Li substituting for Mg in Mg3Y3Cu2Ga (space group P-62m) (1 in 9) was studied in SG4, where its N(E) within ~0.4 eV of E_F equals 0.724 states/eV per atom. A bromine dopant on a sulfur site (Br_S) (site 2 of 2) in Y₆As₂PS₃ (space group P-1) (1 in 9) was studied in DFT-r2SCAN, where its N(E) within ~0.4 eV of E_F equals 0.324 states/eV per atom. CaBe2Ge2-type CeNi₂As₂ was studied in rVV10, where its N(E) within ~0.4 eV of E_F equals 2.395 states/eV per atom. A neutral missing carbon atom (v_C) (next to 5 Hf and 1 Nb) in Hf₃NbC₄ (space group Cmmm) (32-atom cell) was studied in DFT-r2SCAN, where its N(E) within ~0.4 eV of E_F equals 0.214 states/eV per atom. YRuSi (space group P4/nmm) was studied in DFT-PBEsol, where its N(E) within ~0.4 eV of E_F equals 0.671 states/eV per atom. A neutral missing cesium atom (v_Cs) in Cs₂MgCdBi₂ (space group P-4m2) (24-atom cell) was studied in DFT-PBEsol, where its N(E) within ~0.4 eV of E_F equals 0.332 states/eV per atom. Within r²SCAN+SOC, a bismuth dopant on a niobium site (Bi_Nb) in Nb₃Te₄ (space group P6₃/m) (1 in 12) is found to have a N(E) within ~0.4 eV of E_F of 0.423 states/eV per atom. Within DFT-r2SCAN, a cadmium dopant on an indium site (Cd_In) in Mg₂La₃In (space group C2/m) (1 in 4) is found to have a N(E) within ~0.4 eV of E_F of 0.942 states/eV per atom. Within DFT-PBEsol, Nb₂V₃Fe (space group P6₃/mmc) is found to have a N(E) within ~0.4 eV of E_F of 1.029 states/eV per atom, a shear modulus (VRH average) of 72.47 GPa, an E_VRH of 195.6 GPa, a second-order elastic constant C11 of 314.1 GPa, a second-order elastic constant C12 of 140.9 GPa and a second-order elastic constant C13 of 186.1 GPa. Ca₄Mg (space group Cc) was studied in DFT-PBEsol, where its N(E) within ~0.4 eV of E_F equals 1.199 states/eV per atom. A magnesium dopant on an indium site (Mg_In) (4-fold site) in Ni₃In₇ (space group Im-3m) (1 in 28) was studied in DFT-r2SCAN, where its N(E) within ~0.4 eV of E_F equals 0.303 states/eV per atom. Sc₃S₄ (space group Cmmm) was studied in DFT-r2SCAN, where its N(E) within ~0.4 eV of E_F equals 0.278 states/eV per atom.